Mg substituting for Co at the coincidence interface of Si-terminated CoSi2(111) with N-terminated WC-type TaN(0001) (one solute atom per 0.86 nm², matched at 7:12 surface cells, rotated by 10.9°, TaN strained by -2.2% and -2.2%) was studied in RPBE (remark: not checked against measurements; an idealized interface, with no sites tried inside the TaN; may depend strongly on the coverage; a lower structure may exist; the clean interface may be only metastable; the solute relaxes over 1 Å off that site), where its segregation energy from its most stable form, off the lattice sites beside an empty Co site, in bulk CoSi2 (negative if bound) (most stable site) equals -3.30 eV.
the Mo_Co substitutional defect at the coincidence interface of CoSi2(111) terminated by Si and two graphene layers (substituting for Co 0.5 Å from the interface plane, one solute atom per 1.10 nm², matched at 3:7 surface cells, rotated by 10.9°, graphene strained by 0.1% and 0.1%) was studied in r2SCAN+rVV10 (remark: not checked against measurements; an idealized interface, with no sites tried inside the graphene; the boundary rebuilt around the solute; the solute relaxes over 1 Å off that site), where its segregation energy from its most stable form, off the lattice sites beside an empty Co site, in bulk CoSi2 (negative if bound) equals -1.29 eV.
Mo substituting for Co at the coincidence interface of Si-terminated CoSi2(111) with Ru(0001) (interfacial solute density of one atom per 0.86 nm², 7:13 surface cells in coincidence at 5.2°, ruthenium layer strained by 2% and 2%) was studied in RPBE (remark: not checked against measurements; an idealized interface, with no sites tried inside the Ru), where its segregation energy from its most stable form, off the lattice sites beside an empty Co site, in bulk CoSi2 (negative if bound) (most stable site) equals -1.59 eV.